First-principles data

CsTiNbO₅ [C2/m]; DFT-r2SCAN; density 4.68 g/cm^3; E_hull (compound itself excluded from the hull) -19 meV per atom; crystal binding energy relative to isolated atoms 6.22 eV per atom